Simulation summary

Crystal	Case	Method	Remark	Ground-state N partial charge from intrinsic atomic orbitals [e]
epitaxial Al0.25Ga0.75N constrained to the in-plane lattice of its GaN(0001) substrate	N atom (bonded to 4 Ga at 1.95 to 2.00 Å; 3.1 Å from the defect's centre; 6.2 Å into the GaN from the interface at the N face (000-1) of GaN) at an N vacancy (charge 0; spin moment 1 μB; 6.2 Å into the GaN from the interface at the N face (000-1) of GaN) in a stack	hybrid DFT (HSE06)	one small model of the interface; the alloy is an ordered stand-in	-0.84